{"formula": "dissociative electron capture by Mo(C6H6) in the gas phase to form Mo⁻ and C6H6", "xc": "CCSD(T)//ωB97X-D3(BJ)", "remark": "not checked against measurements; some of this molecule's thresholds have a large triples correction", "thermochemical onset at 0 K [eV]": 0.61}
{"formula": "the gas-phase dissociative electron attachment e⁻ + TaH2Cl3 → TaHCl3⁻ + H", "xc": "PBE0-D3(BJ)//ωB97X-D3(BJ)", "remark": "not checked against measurements", "thermochemical onset at 0 K [eV]": 0.86}
{"formula": "gas-phase reaction e + AsOCl3 → AsCl3 + O⁺ + 2e", "xc": "r2SCAN-D4//ωB97X-D3(BJ)", "remark": "not checked against measurements", "thermochemical onset at 0 K [eV]": 16.76}
{"formula": "gas-phase dissociative electron attachment e⁻ + NiCpH → NiH⁻ + Cp", "xc": "CCSD(T)//ωB97X-D3(BJ)", "remark": "not checked against measurements; a ground state's spin is unsure", "thermochemical onset at 0 K [eV]": 2.71}
{"formula": "gas-phase dissociative electron attachment e⁻ + RuCp(SiH3)(CO) → RuCp(SiH3)⁻ + CO", "xc": "r2SCAN-D4//ωB97X-D3(BJ)", "remark": "not checked against measurements; a ground state's spin is unsure", "thermochemical onset at 0 K [eV]": 2.03}
{"formula": "Cl⁻ formation from gaseous AlCl2(AsH3) by electron-induced ion-pair dissociation, leaving AlCl(AsH3)⁺", "xc": "PBE0-D3(BJ)//ωB97X-D3(BJ)", "remark": "not checked against measurements", "thermochemical onset at 0 K [eV]": 7.48}
{"formula": "gas-phase dissociative ionization e⁻ + AlCpCl2 → AlCpCl + Cl⁺ + 2 e⁻", "xc": "CCSD(T)//ωB97X-D3(BJ)", "remark": "not checked against measurements", "thermochemical onset at 0 K [eV]": 17.74}
{"formula": "dissociative electron capture by SiCl2(NiPr2) in the gas phase giving SiCl2 + NiPr2⁻", "xc": "r2SCAN-D4//ωB97X-D3(BJ)", "remark": "not checked against measurements", "thermochemical onset at 0 K [eV]": 1.57}